Calculated properties

We ran rev-vdW-DF2 on the reaction MoO2Cl2* + Si* → MoO2Cl* + SiCl* on Si-terminated Mo3Si(110) precovered with 11.8 O per nm² (surface cell area 1.35 nm²) (remark: the layer has a lower arrangement that the search missed; the barrier may be too high, as the path starts above the reactants' lowest state; the surface itself rearranges; the layer rearranges into a higher form than its reference, and a lower one may exist) and found that its Mo-Cl separation at the saddle point for the dissociating bond is 2.68 Å, its TS Cl···Si distance (bond formation) is 2.58 Å, its ν_imag of the transition state (magnitude, slab frozen) is 103 cm^-1, its transition-state net Bader charge of the adsorbate is -0.91 e and its zero-point energy correction to the forward activation energy is -0.03 eV.